Computed values

We ran DFT-r2SCAN on GaCd2AgS4(001) surface (I-42m, #121) (top layer a half-occupied layer of Cd, then 2 S) and found that its average surface stress (fxx + fyy)/2 (positive in tension) is 0.0 N/m.
We ran DFT-r2SCAN on the (10-1) surface of MoAs2 (C2/m) (ending in As over As and Mo) and found that its average surface stress (fxx + fyy)/2 (positive in tension) is 2.2 N/m.
We ran r2SCAN+U on VNbO4(110) surface (C2/m, #12) (top layer O, then O and V) and found that its average surface stress (fxx + fyy)/2 (positive in tension) is 2.0 N/m.
We ran DFT-r2SCAN on Sc7NiCl12(10-10) surface (R-3, #148) (top layer Cl, then Cl, Cl, a half-occupied layer of Sc, ScCl, Cl, ScCl and NiSc) and found that its average surface stress (fxx + fyy)/2 (positive in tension) is -0.1 N/m.
We ran r2SCAN+rVV10 on V2O5(311) surface (C2/m, #12) (top layer a half-occupied layer of O, then V, a half-occupied layer of O and O) and found that its average surface stress (fxx + fyy)/2 (positive in tension) is 0.2 N/m.
When ZnBa2Sb2(010) surface (Ibam, #72) (top layer Ba, then Sb) is calculated with r2SCAN+rVV10, the average surface stress (fxx + fyy)/2 (positive in tension) is 0.5 N/m.
We ran DFT-r2SCAN on WTi(011) surface (Pmmn, #59) (top layer a half-occupied layer of Ti, then WTi) and found that its average surface stress (fxx + fyy)/2 (positive in tension) is 2.9 N/m.
We ran DFT-r2SCAN on Pt2ScLaSi2(10-10) surface (P-3m1, #164) (top layer a half-occupied layer of LaSc, then PtSi) and found that its average surface stress (fxx + fyy)/2 (positive in tension) is 1.2 N/m.